With HSE06, we obtain for rhombohedral O₂RbY (space group R3̄m) a calculated band gap of 5.16 eV.

With r2SCAN+rVV10, we obtain for monoclinic Pd₆SbSr₂ (space group C2/m) an elongation of the equilibrium crystal shape of 1.05, a flatness of the Wulff construction of 1.052, a relative area of the most exposed facet family in the Wulff construction of 12 %, a Wulff-averaged surface energy of 1.26 J/m^2, a ΔEf (5 nm particle) of -0.402 eV/atom and a sphericity (Wulff construction) of 0.96.

Calculations on cubic Ba₂BiHoO₆ (space group Fm3̄m) with r²SCAN yield a heat of formation of -2.69 eV/atom.

Calculations on rhombohedral ordered Mg₀.₅Cd₀.₅O (space group R3̄m) with G0W0 with the Bethe-Salpeter equation (from r2SCAN) (remark: estimated for the indirect exciton, with the direct one at 3.70 eV) yield a calculated G0W0+BSE optical gap of 3.16 eV.

Calculations on the orthorhombic Fe₄ScSi₂ (010) surface (space group Pnnm) with r²SCAN yield a surface formation energy of 2.18 J/m^2.

Calculations on tetragonal Fe₅IrSi₂ (space group P4̄m2) with OFR2 yield a largest atomic magnetic moment of 2.68 μ_B, a spontaneous magnetization of 1.25 T, a Fermi-level spin polarization magnitude of 18 % and an energy by which FM order is favored over the best competing order of 56 meV per magnetic atom.

Calculations on the monoclinic CdMg₂Te₃ (010) surface (space group Cc) with r²SCAN yield an adsorption energy of the undissociated H₂ molecule with the r²SCAN meta-GGA of -0.09 eV.

With optB86b-vdW, we obtain for ZnGaAsS (space group R3m) a heat of formation of -0.56 eV/atom.

Calculations on the neutral Cd vacancy (V_Cd) in tetragonal ordered Cd₀.₈Zn₀.₂Te (space group I4̄) with r2SCAN+rVV10 yield a vacancy-induced Δμ_tot of 0.00 μ_B.

With r²SCAN, we obtain for monoclinic ordered Mg₀.₂Hg₀.₄Cd₀.₄Te (space group C2) a ρ_calc of 6.11 g/cm³, a decomposition energy (negative if stable) of 8 meV per atom and a cohesive energy per atom of 2.12 eV/atom.

With r2SCAN+rVV10, we obtain for trigonal AgF₆LiTi (space group P3̄1c) a net magnetization of 0.00 μB per atom.

With r²SCAN, we obtain for orthorhombic PSi₃₁Y₁₆ (space group Fmm2) a heat of formation of -0.56 eV/atom.